Pca2₁ Hf0.5Zr0.5O2 with 6.25% Sn on the cation sites, (001) film with εxx = εyy = +2% in the film plane, one quasirandom Hf15Zr15Sn2O64 supercell, monodomain, index 1 for the long axis, index 3 for the polarization direction relative to fluorite | GGA-PBEsol (remark: not checked against measurements) | elastic constant C11: 208 GPa | elastic constant C22: 348 GPa | elastic constant C33: 334 GPa | elastic constant C23: 102 GPa | elastic constant C13: 53 GPa | elastic constant C12: 61 GPa
polar o-Hf0.5Zr0.5O2 with 6.25% of the cations replaced by Ba and 3.12% of the O sites left vacant as compensation, (001) film with εxx = εyy = +2% in the film plane, one quasirandom Hf15Zr15Ba2O62 supercell, monodomain, index 1 for the long axis, index 3 for the polarization direction relative to fluorite | r²SCAN+rVV10 (remark: not checked against measurements) | elastic constant C11: 228 GPa | elastic constant C22: 298 GPa | elastic constant C33: 309 GPa | elastic constant C23: 86 GPa | elastic constant C13: 62 GPa | elastic constant C12: 56 GPa
In-doped wurtzite AlN with In on 33.3% of cation sites, film orientation (0001), +3% biaxial strain, single quasi-random Al32In16N48 supercell, mono-domain | r²SCAN (remark: not checked against measurements) | elastic constant C11: 283 GPa | elastic constant C12: 91 GPa | elastic constant C13: 96 GPa | elastic constant C33: 264 GPa | elastic constant C44: 96 GPa
wurtzite BeO with Mg on 4.17% of the cation sites, stress-free, one quasi-random Be46Mg2O48 cell, single domain | HSE (remark: not checked against measurements) | elastic constant C11: 437 GPa | elastic constant C12: 128 GPa | elastic constant C13: 99 GPa | elastic constant C33: 461 GPa | elastic constant C44: 140 GPa
polar orthorhombic (Pca21) Hf0.5Zr0.5O2 with Ga on 12.5% of the cation sites and compensating vacancies on 3.12% of the O sites, (111) film at 0% biaxial strain, one quasi-random Hf14Zr14Ga4O62 cell, single domain, axis 1 the long one and 3 along the polarization as counted from fluorite | r²SCAN (remark: not checked against measurements; the polar phase is strongly distorted) | elastic constant C11: 301 GPa | elastic constant C22: 360 GPa | elastic constant C33: 366 GPa | elastic constant C23: 124 GPa | elastic constant C13: 84 GPa | elastic constant C12: 118 GPa
Sc-doped wurtzite GaN with Sc on 4.17% of cation sites, cell and ions relaxed to zero stress, one Ga46Sc2N48 SQS cell, single ferroelectric domain | r²SCAN (remark: not checked against measurements) | elastic constant C11: 349 GPa | elastic constant C12: 133 GPa | elastic constant C13: 100 GPa | elastic constant C33: 375 GPa | elastic constant C44: 94 GPa
polar o-Hf0.5Zr0.5O2 with 3.12% of the cations replaced by Ca and 1.56% of the O sites left vacant as compensation, (001) film with εxx = εyy = -3% in the film plane, one quasirandom Zr16Hf15CaO63 supercell, monodomain, index 1 for the long axis, index 3 for the polarization direction relative to fluorite | GGA-PBEsol (remark: not checked against measurements) | elastic constant C11: 440 GPa | elastic constant C22: 374 GPa | elastic constant C33: 416 GPa | elastic constant C23: 157 GPa | elastic constant C13: 151 GPa | elastic constant C12: 216 GPa
wurtzite AlN with Li on 12.5% of the cation sites and P on 12.5% of the cation sites, stress-free, one quasi-random Al36Li6P6N48 cell, single domain | GGA-PBEsol (remark: not checked against measurements) | elastic constant C11: 301 GPa | elastic constant C12: 109 GPa | elastic constant C13: 100 GPa | elastic constant C33: 240 GPa | elastic constant C44: 91 GPa